Calculated properties

Formula, Symmetry, Case, Theory, Remark, Result
monoclinic HfO2, -, "Ti(Hf)-N(i) complex, overall spin moment 0 μB when the defect charge is -1, 1 μB when it is -2, metastable arrangement when it is -1", HSE, one charge is never the lowest (negative U), offset ΔQ of the potential energy curve minima for charge states -1 and -2 1.61 amu^½ Å; largest shift in atomic position between the relaxed -1 and -2 charge states 0.12 Å
α-Al2O3, R-3c, "Al(i), N↑ − N↓ equivalent to 1 μB at q = +2 and 0 μB at q = +1", HISS, one charge is never the lowest (negative U), offset ΔQ of the potential energy curve minima for charge states +2 and +1 1.89 amu^½ Å; largest shift in atomic position between the relaxed +2 and +1 charge states 0.22 Å